Simulation summary

We ran HSE06 on a scandium atom occupying a magnesium lattice site complexed with a titanium atom occupying a magnesium lattice site in MgO (charge +1, spin 1, about C2v symmetry, nucleus: Sc with 6 O at 2.10 to 2.13 Å, part of the defect, 2.88 Å from the atom with the most spin) (remark: not checked against measurements) and found that its quadrupole coupling eQVzz/h of ⁴⁵Sc is -3.38 MHz and its field-gradient asymmetry η is 0.15.

When a scandium atom occupying a zirconium lattice site complexed with a titanium atom occupying a zirconium lattice site in m-O$_{2}$Zr (charge 0, spin 1/2, about C1 symmetry, nucleus: Sc with 7 O at 2.12 to 2.34 Å, part of the defect, 2.19 Å from the atom with the most spin) is calculated with HSE06 (remark: not checked against measurements; a lower, rearranged state exists), the quadrupole coupling eQVzz/h of ⁴⁵Sc is 16.0 MHz and the field-gradient asymmetry η is 0.22.